Simulation summary

scandium titanium antimonide ScTiSb in P4/nmm, (001) surface / BEEF-vdW, on RPBE's structures / adsorption energy ΔE_O calculated with the BEEF-vdW functional: -1.36 eV
Zr$_5$Si$_3$N in P6$_3$/mcm, (11$\bar{2}$2) surface / BEEF-vdW, on RPBE's structures / adsorption energy ΔE_O calculated with the BEEF-vdW functional: -2.82 eV
thorium cobalt germanide ThCo$_2$Ge$_2$ in I4/mmm, (103) surface / BEEF-vdW, on RPBE's structures / adsorption energy ΔE_O calculated with the BEEF-vdW functional: -1.64 eV
NbMo intermetallic in Cmmm, (010) surface / BEEF-vdW, on RPBE's structures / adsorption energy ΔE_O calculated with the BEEF-vdW functional: -2.09 eV / adsorption energy ΔE_N calculated with the BEEF-vdW functional: -1.72 eV / BEEF-vdW adsorption energy difference (N minus O): 0.37 eV